Simulation summary

compound & system & method & remark & binding energy of F relative to an interstitial F 6.0 Å into the amorphous HfO$_2$, E$_F$ at the valence-band maximum of Si (positive = bound) [eV] & fluorine binding energy relative to the interstitial 6.0 Å inside amorphous HfO$_2$, with the Fermi level at the middle of the Si band gap (positive if bound) [eV] \\
\hline
V_O + F near the HfO$_2$/Si(001) interface & located 6.5 Å into the amorphous HfO$_2$ film from interface 1, the upper (001) silicon surface & hybrid DFT (HSE06) & one site in one model; a lower structure may be missing; not checked against measurements & 2.25 & 2.25 \\